Simulation summary

1. Ca3Au9Al2 (space group Immm): r²SCAN absorption of a small sphere in water (400 to 700 nm) 27 μm²/μm³, absorption of a small sphere in water (700 to 1350 nm) 4.2 μm²/μm³
2. Mo₂C (space group P-31m, #162): r²SCAN absorption of a small sphere in water (400 to 700 nm) 11 μm²/μm³, absorption of a small sphere in water (700 to 1350 nm) 4.7 μm²/μm³
3. TaVB₄ (space group P6/mmm, #191): r²SCAN absorption of a small sphere in water (400 to 700 nm) 21 μm²/μm³, absorption of a small sphere in water (700 to 1350 nm) 2.8 μm²/μm³
4. Ag₃ZnGa₃ (space group P6₃/m, #176): r²SCAN absorption of a small sphere in water (400 to 700 nm) 6.8 μm²/μm³, absorption of a small sphere in water (700 to 1350 nm) 1.7 μm²/μm³